Computed values

crystal  case  functional  remark  result
gas-phase silylation MoH2(EtCp)2 + SiH4 → MoH(EtCp)2(SiH3) + H2  -  ωB97X-D3(BJ)  -  entropy of the singlet transition state relative to the separated reactants at 298 K and 1 bar -164.8 J/(mol K); change in zero-point energy on going from the free reactants to the singlet transition state 0.0 kJ mol⁻¹
formation of B(CH3)2(N(CH3)2) and SiH3CH3 from B(CH3)3 and SiH3N(CH3)2 by gas-phase ligand exchange  -  ωB97X-D3(BJ)  -  entropy of the singlet transition state relative to the separated reactants at 298 K and 1 bar -224.1 J/(mol K); change in zero-point energy on going from the free reactants to the singlet transition state 16.9 kJ mol⁻¹
protonolysis reaction SiCl4(g) + CH3C(O)OH(g) → SiCl3OC(CH3)(O)(g) + HCl(g)  -  ωB97X-D3(BJ)  -  entropy of the singlet transition state relative to the separated reactants at 298 K and 1 bar -170.1 J/(mol K); change in zero-point energy on going from the free reactants to the singlet transition state -5.7 kJ mol⁻¹
protonolysis reaction SiF3OH(g) + H2O(g) → SiF2(OH)2(g) + HF(g)  -  ωB97X-D3(BJ)  -  entropy of the singlet transition state relative to the separated reactants at 298 K and 1 bar -163.9 J/(mol K); change in zero-point energy on going from the free reactants to the singlet transition state 4.5 kJ mol⁻¹
gas-phase protolysis Rh(MeCp)(chd) + HBr → Rh(chd)Br + MeCpH  MeCpH: 1-methylcyclopentadiene, chd: 1,3-cyclohexadiene  ωB97X-D3(BJ)  -  entropy of the singlet transition state relative to the separated reactants at 298 K and 1 bar -153.3 J/(mol K); change in zero-point energy on going from the free reactants to the singlet transition state 2.0 kJ mol⁻¹
the gas-phase ligand exchange MoH2Cp2 + Al(N(CH3)2)3 → MoH(N(CH3)2)Cp2 + AlH(N(CH3)2)2  -  ωB97X-D3(BJ)  -  entropy of the singlet transition state relative to the separated reactants at 298 K and 1 bar -205.2 J/(mol K); change in zero-point energy on going from the free reactants to the singlet transition state 0.8 kJ mol⁻¹
protonolysis reaction W(NH2)2F4(g) + NH3(g) → W(NH2)3F3(g) + HF(g)  -  ωB97X-D3(BJ)  -  entropy of the singlet transition state relative to the separated reactants at 298 K and 1 bar -167.7 J/(mol K); change in zero-point energy on going from the free reactants to the singlet transition state 8.0 kJ mol⁻¹
the gas-phase abstraction Ir(EtCp)(CO)2 + Cl → Ir(cyclo[C(CH2CH2)CHCHCHCH])(CO)2 + HCl  -  ωB97X-D3(BJ)  -  activation entropy ΔS‡ at 298 K and 1 bar for the doublet pathway from isolated reactants -120.2 J/(mol K); zero-point energy correction to the activation enthalpy from separated reactants (doublet pathway) -19.5 kJ mol⁻¹
gas-phase addition W((CH3)3CN)2(N(CH3)2)2 + SiH2Cl2 → W(SiH2ClNC(CH3)3)((CH3)3CN)(N(CH3)2)2Cl  -  ωB97X-D3(BJ)  -  entropy of the singlet transition state relative to the separated reactants at 298 K and 1 bar -224.4 J/(mol K); change in zero-point energy on going from the free reactants to the singlet transition state 11.8 kJ mol⁻¹
the gas-phase oxidative addition Ir(Me-amd)(CO)2 + CH4 → IrH(Me-amd)(CH3)(CO)2  Me-amd: N,N'-dimethylacetamidinate  ωB97X-D3(BJ)  -  entropy of the singlet transition state relative to the separated reactants at 298 K and 1 bar -130.9 J/(mol K); change in zero-point energy on going from the free reactants to the singlet transition state -3.5 kJ mol⁻¹
gas-phase abstraction Ir(Me-amd)(CO)2 + H → Ir(CH3NC(CH2)NCH3)(CO)2 + H2  Me-amd: N,N'-dimethylacetamidinate  ωB97X-D3(BJ)  -  activation entropy ΔS‡ at 298 K and 1 bar for the doublet pathway from isolated reactants -100.5 J/(mol K); zero-point energy correction to the activation enthalpy from separated reactants (doublet pathway) -6.5 kJ mol⁻¹
protonolysis reaction Al(CH3)2Cl(g) + HBr(g) → Al(CH3)BrCl(g) + CH4(g)  -  ωB97X-D3(BJ)  -  entropy of the singlet transition state relative to the separated reactants at 298 K and 1 bar -144.1 J/(mol K); change in zero-point energy on going from the free reactants to the singlet transition state 2.0 kJ mol⁻¹
protonolysis reaction Sn(CH3)4(g) + CH3CH2OH(g) → Sn(CH3CH2O)(CH3)3(g) + CH4(g)  -  ωB97X-D3(BJ)  -  entropy of the singlet transition state relative to the separated reactants at 298 K and 1 bar -159.5 J/(mol K); change in zero-point energy on going from the free reactants to the singlet transition state -6.9 kJ mol⁻¹
protonolysis reaction HfCl4(g) + CH3CH2OH(g) → Hf(CH3CH2O)Cl3(g) + HCl(g)  -  ωB97X-D3(BJ)  -  entropy of the singlet transition state relative to the separated reactants at 298 K and 1 bar -154.4 J/(mol K); change in zero-point energy on going from the free reactants to the singlet transition state -9.0 kJ mol⁻¹
gas-phase oxidative addition Cu(acac) + N2H4 → Cu(acac)(NH2)2  acac: acetylacetonate  ωB97X-D3(BJ)  spin-contaminated  entropy of the singlet transition state relative to the separated reactants at 298 K and 1 bar -156.3 J/(mol K); change in zero-point energy on going from the free reactants to the singlet transition state -5.6 kJ mol⁻¹
protonolysis reaction SiH2Cl2(g) + CH3C(O)OH(g) → SiHCl2OC(CH3)(O)(g) + H2(g)  -  ωB97X-D3(BJ)  -  entropy of the singlet transition state relative to the separated reactants at 298 K and 1 bar -172.3 J/(mol K); change in zero-point energy on going from the free reactants to the singlet transition state -3.6 kJ mol⁻¹